According to ωB97X-D3(BJ), the gas-phase protonolysis TS for IrF6 + CH3CH2OH → Ir(CH3CH2O)F5 + HF (quartet path) has a Ir-F distance (breaking bond) of 2.48 Å, a Ir-F Mayer bond order (breaking bond) of 0.19, a H-O distance (breaking bond) of 1.76 Å, a H-O Mayer bond order (breaking bond) of 0.05, a Ir-O distance (forming bond) of 2.64 Å and a Ir-O Mayer bond order (forming bond) of 0.13.